Calculated properties

## ReCoB₂ (Amm2, #38)
r²SCAN results
remark: without LO-TO splitting
top zone-centre optical mode: 742 cm⁻¹